First-principles data

Compound, Space group, Functional, Result, measured
BeRh6ScZr, F-43m, r2SCAN, shear modulus 92 GPa; Young's modulus E 240 GPa, -
CaCuFe2O5, P21/m, r2SCAN, D_calc 5.20 g/cm³; formation energy with respect to competing phases 36 meV/atom; atomization energy per atom 5.09 eV per atom, -
AcGeMn, P4/nmm, r2SCAN, maximum on-site magnetic moment 3.88 μ_B; magnetisation μ0M 0.00 T; absolute value of the spin polarization at EF 0.0 %; magnetic energy difference ΔE = E_other − EFM (lowest-energy other order) -169 meV per magnetic atom, -
F2OTh, P21/m, r2SCAN, D_calc 7.58 g/cm³; formation energy with respect to competing phases 48 meV/atom; atomization energy per atom 6.91 eV per atom, F2OTh (phase not stated): density 9.1 g/cm³